Calculations on BaSc3Sb (I4/mmm) with r2SCAN+rVV10 (remark: the magnetic order is undecided) yield a total magnetic moment per atom of 0.00 μB/atom.